| Compound | Space group | Functional | Unit cell dimension a [Å] | Lattice parameter c [Å] | expt. |
|---|---|---|---|---|---|
| Fe$_{2}$BP$_{3}$O$_{12}$ | P6$_{3}$/m | r2SCANh | 8.025 | 7.410 | a = 8.035, c = 7.416 Å (hexagonal, single crystal) |